DFT results

Calculations on iodine dioxide (IO<sub>2</sub>) (P2<sub>1</sub>/c) with a search for other structures (r2SCAN+rVV10, from learned potentials' guesses) yield an energy of the lowest competing structure found in a search relative to this crystal of 42 meV/atom.
Calculations on Eu2AlTaO6 (C2/m) with DFT-PBE yield a formation energy per atom of -3.02 eV atom⁻¹.